Relaxed structures from a DFT study of a vacancy of Zn next to a vacancy of Zn in ZnTe (F-43m)

They can include metastable forms and reference structures, such as a clean host or a free molecule. Learned potentials proposed many of the starting structures, and made any amorphous part.

A periodic cell (Te128Zn126, charge -4), relaxed in HSE06:
254
Lattice="-12.2927 12.2927 12.2927 12.2927 -12.2927 12.2927 12.2927 12.2927 -12.2927" pbc="T T T"
Zn 12.297 9.235 -9.216
Zn 9.235 12.298 -9.216
Te 7.683 7.683 -7.668
Te 13.832 7.688 -7.686
Te 10.761 10.761 -7.681
Te 7.688 13.832 -7.686
Zn 6.14 6.14 -6.1
Zn 12.268 6.183 -6.121
Zn 18.43 6.151 -6.141
Zn 9.226 9.226 -6.1
Zn 6.182 12.268 -6.121
Zn 6.151 18.43 -6.141
Te 7.68 4.611 -4.594
Te 13.815 4.619 -4.602
Te 4.611 7.68 -4.594
Te 10.755 7.686 -4.593
Te 16.893 7.686 -4.606
Te 7.686 10.755 -4.593
Te 13.823 10.757 -4.607
Te 4.618 13.815 -4.602
Te 10.756 13.823 -4.607
Te 7.686 16.893 -4.606
Zn 18.428 3.082 -3.068
Zn 3.082 18.428 -3.068
Zn 12.244 3.122 -3.029
Zn 6.065 3.164 -3.013
Zn 3.164 6.065 -3.013
Zn 15.324 6.174 -3.05
Zn 9.066 6.299 -2.96
Zn 6.299 9.066 -2.96
Zn 12.202 9.301 -3.013
Zn 3.122 12.244 -3.029
Zn 9.301 12.202 -3.013
Zn 6.174 15.324 -3.05
Te 1.539 1.539 -1.539
Te 13.82 1.546 -1.534
Te 19.977 1.538 -1.539
Te 7.679 1.577 -1.532
Te 10.724 4.643 -1.535
Te 16.891 4.617 -1.534
Te 1.577 7.679 -1.532
Te 13.788 7.687 -1.532
Te 4.642 10.723 -1.535
Te 1.546 13.82 -1.534
Te 7.687 13.788 -1.532
Te 4.617 16.891 -1.534
Te 1.538 19.977 -1.539
Te 4.727 4.727 -1.43
Te 7.683 7.683 -1.379
Te 10.639 10.639 -1.43
Zn 3.152 3.152 -0.109
Zn 12.213 12.213 -0.109
Zn 12.282 0.019 0.015
Zn 18.441 0 0.002
Zn 6.149 0.055 -0.004
Zn 15.347 3.084 0.015
Zn 0.055 6.149 -0.003
Zn 18.427 6.151 0.004
Zn 15.311 9.217 -0.004
Zn 0.019 12.282 0.015
Zn 3.084 15.347 0.015
Zn 9.217 15.311 -0.004
Zn 0 18.441 0.002
Zn 6.151 18.427 0.004
Zn 9.165 3.18 0.073
Zn 12.186 6.201 0.074
Zn 3.179 9.165 0.074
Zn 6.201 12.186 0.074
Te 1.544 -1.527 1.534
Te 7.682 -1.522 1.535
Te 13.83 -1.537 1.537
Te 19.978 -1.537 1.539
Te -1.527 1.544 1.534
Te 10.753 1.549 1.535
Te 16.903 1.536 1.537
Te 4.62 1.578 1.53
Te 1.577 4.62 1.53
Te 13.817 4.613 1.536
Te 7.605 4.724 1.451
Te 4.723 7.605 1.451
Te -1.522 7.682 1.535
Te 16.888 7.684 1.535
Te 10.642 7.761 1.451
Te 7.761 10.642 1.451
Te 13.788 10.746 1.53
Te 1.549 10.753 1.535
Te -1.537 13.83 1.537
Te 4.613 13.817 1.535
Te 10.746 13.788 1.53
Te 1.536 16.903 1.537
Te 7.683 16.888 1.535
Te -1.537 19.978 1.539
Zn 9.24 6.126 2.942
Zn 6.126 9.24 2.943
Zn 3.104 0.04 3.045
Zn 0.04 3.104 3.045
Zn 6.26 3.157 3
Zn 3.157 6.26 3
Zn 12.209 9.106 3
Zn 9.106 12.209 3
Zn 6.152 -3.059 3.07
Zn 18.447 -3.081 3.092
Zn 9.231 0.021 3.075
Zn 15.375 -0.009 3.086
Zn 12.287 3.079 3.083
Zn 18.446 3.072 3.076
Zn 15.345 6.135 3.075
Zn -3.059 6.152 3.07
Zn 0.021 9.231 3.075
Zn 3.079 12.287 3.083
Zn 6.135 15.345 3.075
Zn -0.009 15.375 3.086
Zn -3.081 18.447 3.092
Zn 3.072 18.446 3.076
Te 7.683 -4.61 4.61
Te 4.611 -1.528 4.605
Te 10.761 -1.539 4.613
Te 16.907 -1.541 4.618
Te 1.547 1.547 4.6
Te 7.687 1.538 4.612
Te 13.836 1.53 4.617
Te -1.528 4.611 4.605
Te 4.621 4.621 4.575
Te 10.754 4.612 4.608
Te 16.905 4.605 4.613
Te -4.61 7.683 4.61
Te 1.538 7.687 4.612
Te 7.683 7.683 4.556
Te 13.828 7.679 4.612
Te 10.745 10.745 4.575
Te -1.539 10.761 4.613
Te 4.612 10.755 4.608
Te 1.53 13.836 4.617
Te 7.679 13.828 4.612
Te -1.541 16.907 4.618
Te 4.605 16.905 4.613
Zn 3.065 -3.053 6.15
Zn 0.014 0.014 6.147
Zn 6.159 0.011 6.138
Zn -3.053 3.065 6.15
Zn 3.105 3.105 6.109
Zn 9.237 3.075 6.131
Zn 12.291 6.129 6.131
Zn 0.011 6.159 6.138
Zn 6.167 6.167 6.079
Zn 3.075 9.237 6.131
Zn 9.199 9.199 6.079
Zn 15.355 9.207 6.138
Zn 6.129 12.291 6.131
Zn 12.261 12.261 6.109
Zn 9.207 15.355 6.138
Zn 9.228 -3.078 6.152
Zn 15.391 -3.109 6.172
Zn 12.311 -0.014 6.161
Zn 15.38 3.055 6.161
Zn -3.078 9.228 6.152
Zn -0.014 12.311 6.162
Zn -3.109 15.391 6.172
Zn 3.055 15.38 6.162
Te 7.682 -7.679 7.687
Te 13.836 -7.683 7.685
Te 10.766 -4.612 7.686
Te 7.684 -1.541 7.687
Te 13.844 -1.545 7.691
Te 4.612 1.543 7.673
Te 10.763 1.53 7.689
Te 1.543 4.613 7.673
Te 7.683 4.614 7.668
Te 13.836 4.603 7.689
Te -7.679 7.682 7.687
Te -1.541 7.684 7.687
Te 4.614 7.683 7.668
Te 10.752 7.683 7.668
Te -4.612 10.766 7.686
Te 1.53 10.763 7.689
Te 7.683 10.752 7.668
Te 13.823 10.754 7.673
Te -7.683 13.836 7.685
Te -1.545 13.844 7.691
Te 4.603 13.836 7.689
Te 10.754 13.823 7.673
Zn 9.229 -6.149 9.224
Zn 6.137 -3.071 9.224
Zn 12.335 -3.101 9.243
Zn 3.062 0.008 9.205
Zn 9.231 -0.008 9.225
Zn 0.008 3.062 9.205
Zn 6.154 3.08 9.201
Zn 12.306 3.06 9.228
Zn -3.07 6.137 9.224
Zn 9.222 6.144 9.199
Zn 3.08 6.154 9.201
Zn -6.149 9.229 9.224
Zn -0.008 9.231 9.225
Zn 6.144 9.222 9.199
Zn 12.286 9.212 9.201
Zn -3.101 12.335 9.243
Zn 3.06 12.306 9.228
Zn 9.212 12.286 9.201
Te 7.683 7.683 10.749
Te 10.77 -7.68 10.756
Te 7.683 -4.61 10.758
Te 4.596 -1.539 10.756
Te 10.768 -1.544 10.758
Te 1.534 1.534 10.754
Te 7.682 1.535 10.754
Te -1.539 4.596 10.756
Te 4.611 4.611 10.751
Te 10.757 4.609 10.754
Te -4.61 7.683 10.758
Te 1.535 7.682 10.754
Te -7.68 10.77 10.756
Te -1.544 10.768 10.758
Te 4.609 10.757 10.754
Te 10.755 10.755 10.75
Zn 9.232 -9.214 12.286
Zn 9.231 -3.078 12.297
Zn 6.134 -0.005 12.286
Zn 3.064 3.065 12.278
Zn 9.218 3.073 12.294
Zn -0.005 6.134 12.286
Zn 6.147 6.147 12.289
Zn -9.215 9.232 12.286
Zn -3.078 9.231 12.297
Zn 3.073 9.218 12.294
Zn 9.219 9.22 12.289
Te 7.686 -7.679 13.826
Te 7.68 -1.54 13.826
Te 4.6 1.529 13.827
Te 1.529 4.6 13.827
Te 7.68 4.61 13.832
Te -7.679 7.686 13.826
Te -1.54 7.68 13.826
Te 4.61 7.68 13.832
Zn 3.033 -0.031 15.337
Zn -0.031 3.033 15.337
Zn 6.132 -3.079 15.363
Zn 9.213 0.001 15.368
Zn 6.131 3.068 15.369
Zn -3.079 6.132 15.363
Zn 3.068 6.131 15.369
Zn 0.001 9.213 15.368
Te 4.601 -1.538 16.897
Te 1.526 1.526 16.892
Te 7.678 1.534 16.9
Te -1.538 4.601 16.897
Te 4.605 4.605 16.904
Te 1.534 7.678 16.9
Zn 6.126 0.008 18.442
Zn 3.059 3.059 18.439
Zn 0.008 6.127 18.442
Zn 3.065 0.011 21.498
Zn 0.011 3.065 21.498
Zn 0.009 0.009 24.571

A periodic cell (Te128Zn126, charge -2), relaxed in DD-r2SCAN (12.7% exact exchange):
254
Lattice="-12.2229 12.2229 12.2229 12.2229 -12.2229 12.2229 12.2229 12.2229 -12.2229" pbc="T T T"
Zn 12.224 9.161 -9.161
Te 13.755 7.644 -7.635
Te 10.685 10.694 -7.637
Zn 6.105 6.117 -6.104
Zn 12.23 6.12 -6.092
Zn 9.153 9.176 -6.098
Zn 15.282 9.157 -6.098
Zn 6.097 12.218 -6.098
Zn 12.217 12.215 -6.106
Zn 9.141 15.254 -6.107
Te 7.637 4.587 -4.584
Te 13.754 4.603 -4.58
Te 4.578 7.645 -4.57
Te 10.689 7.655 -4.577
Te 7.624 10.697 -4.565
Te 13.747 10.693 -4.574
Te 4.579 13.748 -4.561
Te 10.692 13.746 -4.579
Zn 12.239 3.076 -3.061
Zn 9.17 6.117 -3.054
Zn 3.063 18.355 -3.055
Zn 3.048 6.126 -3.032
Zn 15.269 6.111 -3.048
Zn 6.09 9.179 -3.019
Zn 12.208 9.177 -3.034
Zn 3.077 12.178 -3.03
Zn 9.157 12.233 -3.039
Zn 6.117 15.289 -3.035
Te 4.577 4.541 -1.557
Te 10.694 4.59 -1.523
Te 16.811 4.582 -1.54
Te 7.642 7.634 -1.526
Te 1.551 7.675 -1.465
Te 13.743 7.651 -1.513
Te 4.587 10.692 -1.466
Te 10.677 10.698 -1.509
Te 1.603 13.808 -1.526
Te 7.645 13.765 -1.524
Te 4.591 16.84 -1.537
Zn 6.17 6.009 -0.056
Zn 3.046 3.024 -0.016
Zn 9.192 3.038 -0.002
Zn 21.363 3.032 -0.035
Zn 15.272 3.063 -0.024
Zn 12.205 6.127 0.014
Zn 18.329 6.098 -0.012
Zn 9.12 9.198 0.041
Zn 15.267 9.172 0.017
Zn 12.201 12.23 0.024
Zn 0.017 18.338 0.018
Zn 3.141 9.112 0.128
Zn 6.067 12.336 0.075
Zn 3.185 15.302 0.106
Te 4.584 1.515 1.526
Te 10.712 1.514 1.53
Te 16.809 1.539 1.515
Te 22.899 1.512 1.513
Te 1.513 4.542 1.514
Te 7.67 4.546 1.539
Te 13.745 4.589 1.526
Te 4.639 7.457 1.491
Te 16.807 7.635 1.528
Te 10.676 7.655 1.538
Te 7.594 10.715 1.546
Te 13.742 10.7 1.542
Te 10.677 13.751 1.535
Te 1.536 16.824 1.537
Te 1.52 22.917 1.521
Te -1.466 7.675 1.552
Te 4.529 13.724 1.611
Te -1.527 13.809 1.604
Te 2.038 10.606 2.039
Zn 18.327 -3.045 3.045
Zn 15.28 0.018 3.043
Zn 21.375 -0.013 3.046
Zn -0.017 3.024 3.047
Zn 18.336 3.062 3.043
Zn -3.033 6.126 3.049
Zn 5.977 9.16 2.991
Zn 6.144 15.197 3.044
Zn 3.054 -0.015 3.055
Zn 9.178 -0.007 3.055
Zn 6.119 3.034 3.058
Zn 12.209 3.076 3.057
Zn 3.056 6.034 3.057
Zn 15.27 6.113 3.058
Zn 9.115 6.166 3.074
Zn 0.127 9.113 3.142
Zn 12.188 9.193 3.081
Zn -3.03 12.178 3.077
Zn 9.076 12.309 3.121
Zn 3.086 18.309 3.087
Zn -3.056 18.355 3.064
Zn 0.105 15.302 3.186
Te 4.03 10.675 4.031
Te 1.61 13.724 4.53
Te 7.646 -4.587 4.593
Te 19.847 -4.569 4.588
Te 4.589 -1.533 4.589
Te 10.706 -1.532 4.588
Te 16.795 -1.522 4.582
Te 1.525 1.515 4.584
Te 7.652 1.514 4.593
Te 13.747 1.542 4.584
Te 19.842 1.513 4.581
Te -1.558 4.541 4.577
Te 4.599 4.546 4.6
Te 10.671 4.608 4.579
Te 16.808 4.585 4.584
Te 1.49 7.456 4.64
Te -4.571 7.645 4.578
Te 13.743 7.646 4.578
Te 7.579 7.714 4.574
Te -1.466 10.692 4.588
Te 10.656 10.707 4.583
Te -4.562 13.748 4.58
Te 7.505 13.663 4.647
Te -1.538 16.84 4.592
Te 4.586 16.777 4.587
Zn 2.99 9.16 5.978
Zn 9.069 15.204 6.008
Zn 9.177 -3.069 6.114
Zn 15.279 -3.062 6.108
Zn 6.118 -0.01 6.119
Zn 12.223 0.009 6.109
Zn 3.057 3.034 6.12
Zn 9.162 3.072 6.116
Zn 15.284 3.054 6.122
Zn -6.105 6.117 6.106
Zn 12.208 6.128 6.111
Zn 6.097 6.153 6.097
Zn -3.02 9.179 6.091
Zn -6.099 12.219 6.098
Zn 12.175 12.23 6.106
Zn 0.074 12.336 6.068
Zn 3.043 15.197 6.145
Zn -3.036 15.289 6.118
Zn 6.098 18.291 6.099
Zn -0.057 6.009 6.171
Zn 9.095 9.247 6.188
Te 7.505 10.795 7.505
Te 4.646 13.663 7.506
Te 4.593 -4.586 7.647
Te 13.755 -1.523 7.639
Te 10.703 1.54 7.648
Te -4.585 4.587 7.638
Te 7.63 4.605 7.631
Te 13.755 4.603 7.63
Te -1.527 7.634 7.643
Te 10.677 7.647 7.625
Te 4.573 7.714 7.58
Te -4.566 10.697 7.625
Te 1.545 10.715 7.595
Te 13.733 10.698 7.626
Te -1.525 13.765 7.646
Te 10.652 13.755 7.622
Te 7.63 16.782 7.631
Te 13.745 -7.631 7.657
Te 10.705 -4.585 7.661
Te 7.652 -1.534 7.653
Te 4.592 1.514 7.653
Te 1.538 4.546 7.671
Zn 9.145 -6.147 9.146
Zn 3.073 6.166 9.115
Zn 0.04 9.198 9.121
Zn 6.187 9.247 9.096
Zn 9.069 12.154 9.07
Zn 3.12 12.309 9.077
Zn 6.007 15.204 9.07
Zn -6.108 15.254 9.142
Zn 6.113 -3.069 9.178
Zn 12.264 -3.07 9.168
Zn 3.054 -0.007 9.178
Zn 9.167 0.009 9.167
Zn -0.003 3.038 9.193
Zn 6.115 3.072 9.163
Zn 12.243 3.08 9.167
Zn -3.055 6.117 9.171
Zn 9.169 6.126 9.169
Zn -6.099 9.176 9.154
Zn 12.2 9.17 9.16
Zn -3.04 12.233 9.158
Te 10.693 -7.642 10.694
Te 7.66 -4.585 10.706
Te 4.587 -1.532 10.707
Te 10.716 -1.539 10.717
Te 1.529 1.514 10.713
Te 7.648 1.54 10.704
Te -1.523 4.589 10.695
Te 4.578 4.608 10.671
Te 10.701 4.59 10.701
Te 7.625 7.647 10.678
Te -4.578 7.655 10.69
Te 1.537 7.655 10.676
Te 13.744 7.651 10.689
Te -7.638 10.694 10.686
Te -1.51 10.699 10.677
Te 4.582 10.707 10.657
Te 10.663 10.704 10.664
Te -4.58 13.746 10.693
Te 1.534 13.751 10.678
Te 7.621 13.755 10.653
Zn 11.968 0.357 11.969
Zn 12.22 -6.121 12.221
Zn 6.109 0.009 12.224
Zn -3.062 3.076 12.239
Zn 3.056 3.076 12.21
Zn 9.166 3.08 12.243
Zn -6.092 6.12 12.231
Zn 0.013 6.127 12.206
Zn 6.11 6.128 12.208
Zn -9.162 9.161 12.225
Zn -3.034 9.177 12.209
Zn 3.08 9.193 12.188
Zn 9.159 9.17 12.2
Zn -6.107 12.215 12.218
Zn 0.023 12.23 12.202
Zn 6.105 12.23 12.176
Zn 12.198 12.201 12.199
Zn 9.167 -3.07 12.265
Te 7.656 -7.63 13.746
Te 4.583 1.542 13.748
Te 1.526 4.589 13.745
Te 4.578 7.646 13.743
Te -1.514 7.651 13.744
Te 10.688 7.651 13.745
Te -4.574 10.693 13.748
Te 1.541 10.7 13.742
Te 7.625 10.698 13.734
Te 7.638 -1.523 13.756
Te -4.581 4.603 13.754
Te 7.63 4.603 13.756
Te -7.636 7.644 13.756
Zn 6.107 -3.062 15.279
Zn 3.042 0.018 15.281
Zn -0.025 3.063 15.273
Zn 6.121 3.054 15.285
Zn -3.049 6.111 15.27
Zn 3.057 6.113 15.271
Zn -6.099 9.157 15.282
Zn 0.016 9.172 15.268
Te 4.581 -1.522 16.796
Te 1.514 1.539 16.81
Te -1.541 4.582 16.812
Te 4.583 4.585 16.809
Te 1.527 7.635 16.808
Zn 3.045 -3.045 18.328
Zn 3.042 3.062 18.337
Zn -0.012 6.098 18.33
Te 4.587 -4.569 19.848
Te 4.58 1.513 19.843
Zn 3.045 -0.013 21.376
Zn -0.036 3.032 21.364
Te 1.512 1.512 22.9

A periodic cell (Te128Zn126, charge -3, net moment 1 μB), relaxed in DD-r2SCAN (12.7% exact exchange):
254
Lattice="-12.2229 12.2229 12.2229 12.2229 -12.2229 12.2229 12.2229 12.2229 -12.2229" pbc="T T T"
Te 10.692 10.692 -7.641
Zn 6.108 6.115 -6.106
Zn 12.224 6.101 -6.098
Zn 15.276 9.149 -6.11
Zn 9.159 9.171 -6.103
Zn 6.107 12.228 -6.102
Zn 12.221 12.221 -6.112
Te 7.637 4.586 -4.58
Te 13.75 4.589 -4.584
Te 4.58 7.641 -4.577
Te 10.688 7.646 -4.579
Te 16.808 7.629 -4.587
Te 7.632 10.696 -4.575
Te 13.749 10.692 -4.582
Te 4.582 13.749 -4.571
Zn 6.107 3.059 -3.054
Zn 12.229 3.067 -3.063
Zn 15.265 6.101 -3.057
Zn 9.157 6.122 -3.044
Zn 6.086 9.186 -3.025
Zn 12.211 9.173 -3.044
Zn 3.059 12.218 -3.011
Zn 9.157 12.234 -3.042
Zn 6.117 15.282 -3.036
Zn 3.064 18.326 -3.043
Te 7.637 1.527 -1.527
Te 4.579 4.584 -1.525
Te 10.689 4.589 -1.522
Te 16.804 4.584 -1.534
Te 1.527 7.637 -1.523
Te 7.632 7.647 -1.518
Te 13.745 7.646 -1.521
Te 4.582 10.698 -1.493
Te 10.685 10.698 -1.518
Te 1.547 13.744 -1.485
Te 7.639 13.751 -1.52
Te 4.584 16.807 -1.521
Te 1.524 19.857 -1.524
Zn 12.232 0.011 -0.013
Zn 21.361 3.028 -0.039
Zn 3.042 3.055 -0.005
Zn 9.163 3.062 0.004
Zn 15.271 3.059 -0.019
Zn 6.095 6.129 0.018
Zn 12.21 6.122 0.009
Zn 18.325 6.103 -0.013
Zn 9.129 9.199 0.037
Zn 15.27 9.171 0.008
Zn 12.208 12.234 0.01
Zn 0.029 18.302 0.03
Zn 3.059 21.375 0.005
Zn 2.979 9.219 0.059
Zn 0.107 12.147 0.108
Zn 6.057 12.304 0.083
Zn 3.159 15.213 0.085
Te 4.579 1.526 1.527
Te 10.694 1.527 1.53
Te 16.806 1.526 1.515
Te 22.909 1.525 1.516
Te 1.524 4.585 1.525
Te 7.635 4.584 1.532
Te 13.747 4.586 1.53
Te 19.861 4.576 1.518
Te -1.525 7.637 1.528
Te 10.685 7.647 1.534
Te 4.577 7.652 1.528
Te 7.617 10.707 1.549
Te 13.741 10.696 1.535
Te -1.486 13.744 1.548
Te 10.687 13.751 1.527
Te 1.539 16.777 1.54
Te -1.525 19.857 1.525
Te 4.581 19.851 1.532
Te 1.518 22.916 1.519
Te 4.521 13.67 1.636
Te 1.67 10.763 1.671
Zn 15.281 0.005 3.047
Zn 21.384 -0.005 3.046
Zn -0.006 3.055 3.043
Zn 18.329 3.053 3.044
Zn 0.058 9.218 2.981
Zn 6.134 15.17 3.032
Zn 3.051 -0.009 3.051
Zn 9.168 -0.002 3.057
Zn 6.106 3.06 3.06
Zn 12.22 3.059 3.06
Zn 3.054 6.135 3.055
Zn 9.149 6.129 3.071
Zn 15.273 6.115 3.059
Zn 6.04 9.214 3.126
Zn 12.192 9.186 3.081
Zn -3.012 12.218 3.06
Zn 9.084 12.304 3.11
Zn -3.044 18.326 3.065
Zn 3.076 18.277 3.077
Zn 0.004 21.375 3.06
Zn 0.084 15.213 3.16
Te 1.635 13.671 4.522
Te 13.752 -4.582 4.585
Te 19.859 -4.582 4.583
Te 4.583 -1.533 4.584
Te 10.697 -1.53 4.586
Te 16.806 -1.526 4.584
Te 1.526 1.526 4.58
Te 7.64 1.526 4.588
Te 13.752 1.527 4.586
Te 19.86 1.527 4.581
Te -1.526 4.584 4.58
Te 4.583 4.587 4.584
Te 10.691 4.585 4.587
Te 16.806 4.582 4.584
Te -4.578 7.64 4.581
Te 13.744 7.641 4.587
Te 1.527 7.652 4.578
Te 7.638 7.652 4.589
Te -1.494 10.698 4.583
Te 10.66 10.698 4.584
Te 4.581 10.802 4.582
Te -4.572 13.749 4.583
Te 7.529 13.67 4.646
Te -1.522 16.807 4.585
Te 4.583 16.758 4.584
Te 1.531 19.851 4.582
Zn 3.125 9.214 6.041
Zn 9.081 15.212 6.007
Zn 9.161 -3.071 6.108
Zn 15.275 -3.052 6.119
Zn 6.115 -0.009 6.116
Zn 12.227 -0.005 6.122
Zn -3.055 3.059 6.108
Zn 3.059 3.06 6.107
Zn 9.172 3.055 6.125
Zn 15.282 3.053 6.124
Zn -6.107 6.115 6.109
Zn 0.017 6.129 6.096
Zn 6.112 6.136 6.112
Zn 12.219 6.111 6.127
Zn -3.026 9.186 6.087
Zn 15.271 9.171 6.115
Zn -6.103 12.228 6.108
Zn 12.178 12.218 6.107
Zn 0.082 12.304 6.058
Zn 3.032 15.17 6.135
Zn -3.037 15.282 6.118
Zn 6.09 18.277 6.091
Zn 9.107 9.219 6.187
Te 7.496 10.764 7.497
Te 4.645 13.67 7.53
Te 10.69 -4.589 7.642
Te 7.648 -1.53 7.649
Te -1.528 1.527 7.638
Te 4.587 1.526 7.641
Te -4.581 4.586 7.638
Te 1.531 4.584 7.636
Te 7.642 4.586 7.643
Te 13.75 4.576 7.65
Te -1.519 7.647 7.633
Te 10.69 7.637 7.639
Te 4.588 7.652 7.639
Te -4.576 10.696 7.633
Te 1.548 10.707 7.618
Te 13.738 10.695 7.637
Te 10.651 13.744 7.62
Te -1.521 13.751 7.64
Te 7.626 16.776 7.627
Te 13.753 -1.528 7.652
Te 10.703 1.525 7.652
Zn 9.137 -6.144 9.138
Zn 3.07 6.129 9.15
Zn 0.036 9.199 9.13
Zn 6.186 9.219 9.108
Zn 9.059 12.147 9.06
Zn 3.109 12.304 9.085
Zn 6.006 15.212 9.082
Zn 15.263 -6.112 9.17
Zn 6.107 -3.071 9.162
Zn 12.215 -3.062 9.18
Zn 3.056 -0.002 9.169
Zn 9.191 -0.015 9.192
Zn 12.25 3.028 9.207
Zn 0.003 3.062 9.164
Zn 6.124 3.055 9.173
Zn -3.045 6.122 9.158
Zn 9.18 6.11 9.181
Zn -6.104 9.171 9.16
Zn 12.209 9.161 9.174
Zn -3.043 12.234 9.158
Te 10.684 -7.649 10.684
Te 7.641 -4.589 10.691
Te 4.585 -1.53 10.698
Te 10.726 -1.52 10.727
Te 1.529 1.527 10.695
Te 7.651 1.525 10.704
Te -1.523 4.589 10.69
Te 4.586 4.584 10.692
Te 10.705 4.574 10.706
Te -4.58 7.646 10.689
Te 1.533 7.647 10.686
Te 7.638 7.637 10.691
Te -7.642 10.692 10.693
Te -1.519 10.698 10.686
Te 4.583 10.698 10.661
Te 10.662 10.703 10.663
Te 7.619 13.744 10.652
Te 1.526 13.751 10.688
Zn 12.209 -6.113 12.21
Zn 9.179 -3.062 12.216
Zn 6.121 -0.005 12.228
Zn -3.064 3.067 12.23
Zn 3.059 3.059 12.221
Zn -6.099 6.101 12.225
Zn 0.008 6.122 12.211
Zn 6.126 6.11 12.22
Zn -3.045 9.173 12.212
Zn 3.08 9.186 12.193
Zn 9.173 9.161 12.21
Zn -6.113 12.221 12.222
Zn 6.106 12.218 12.179
Zn 12.198 12.208 12.199
Zn 9.206 3.028 12.251
Te 1.529 4.586 13.748
Te -1.522 7.646 13.746
Te 4.586 7.64 13.745
Te -4.583 10.692 13.75
Te 1.534 10.696 13.742
Te 7.636 10.695 13.739
Te 4.584 -4.582 13.753
Te 7.651 -1.528 13.754
Te 4.585 1.527 13.753
Te -4.585 4.589 13.751
Te 7.649 4.576 13.751
Zn 9.169 -6.112 15.264
Zn 6.118 -3.052 15.276
Zn 3.046 0.005 15.282
Zn -0.02 3.059 15.272
Zn 6.123 3.053 15.283
Zn -3.058 6.101 15.266
Zn 3.058 6.115 15.274
Zn -6.111 9.149 15.277
Zn 0.007 9.171 15.271
Zn 6.114 9.171 15.272
Te 4.583 -1.526 16.807
Te 1.514 1.526 16.807
Te -1.535 4.584 16.805
Te 4.583 4.582 16.807
Te -4.588 7.628 16.809
Zn 3.043 3.053 18.33
Zn -0.014 6.103 18.326
Te 4.582 -4.582 19.86
Te 4.58 1.527 19.861
Te 1.517 4.576 19.862
Zn 3.045 -0.005 21.385
Zn -0.041 3.028 21.362
Te 1.515 1.525 22.909
